First-principles data

Within HSE06+D3(BJ), HfZr3S2Se4Te2 (Cm, no. 8) is found to have a formation energy from the elements of -1.48 eV atom⁻¹.